| formula | space group | case | theory | remark | EC − ED [eV] | depth ΔE of the deepest defect level from the closer of Ec and Ev [eV] |
|---|---|---|---|---|---|---|
| monoclinic ordered RuSe₀.₅S₁.₅ | P2₁ | indium replacing ruthenium | a hydrogen-like model (on r2SCAN's band mass) | a hydrogen-like estimate | 0.01 | 0.01 |